Calculated properties

Q: What does r²SCAN give for a GaHf3Sb2Zr3(10-10) slab (space group #189) (13.0 Å film)?
A: The density of states within about 0.2 eV of the Fermi level is 0.938 states/eV per atom.

Task: estimate the GGA-PBEsol result for a BaIr(11-20) slab (space group #166) (4.4 Å film) (remark: doubtful).
Answer: density of states within about 0.2 eV of the Fermi level 0.522 states/eV per atom

Q: What does GGA-PBEsol give for a Rh5W4Zn(1 1 0) slab (space group #123) (3.9 Å film)?
A: The density of states within about 0.2 eV of the Fermi level is 0.884 states/eV per atom.

Q: What does r²SCAN give for a (11-20)-oriented film of LaSi3Ta (about 9 Å thick (on the ordered crystal's own axes), with Ge for the outermost Si)?
A: The density of states within about 0.2 eV of the Fermi level is 0.630 states/eV per atom.

Q: What does r2SCAN-L give for a (010)-oriented film of AlGa2Mg3 (about 7 Å thick ({001} on the underlying tetragonal axes), with In for the outermost Mg) (remark: doubtful)?
A: The density of states within about 0.2 eV of the Fermi level is 0.421 states/eV per atom.

Q: What does HSE give for a SiTiZr(0 0 1) slab (space group #139) (14.7 Å film)?
A: The density of states within about 0.2 eV of the Fermi level is 0.712 states/eV per atom.

Task: estimate the GGA-PBEsol result for an AgAuCaSr(1 1 0) slab (space group #216) (7.9 Å film).
Answer: density of states within about 0.2 eV of the Fermi level 0.658 states/eV per atom

Task: estimate the DFT-LDA result for a (010)-oriented film of Hf2IrO8Ti (about 10 Å thick ({110} on the underlying tetragonal axes), with Se for the outermost O) (remark: doubtful).
Answer: density of states within about 0.2 eV of the Fermi level 0.254 states/eV per atom